We ran r²SCAN+U on Y3CrO6 (R-3) (at 300 K) and found that its lattice thermal conductivity is 13 W/m·K, its isotopically pure lattice thermal conductivity is 13 W/m·K, its κph with boundary scattering for 100 nm grains is 6.6 W/m·K, its phononic thermal diffusivity is 5.5 mm²/s, its constant-volume heat capacity is 2.43 MJ/(m³ K) and its anharmonic phonon linewidth as a percentage of phonon frequency (weighted by heat capacity) is 1.1.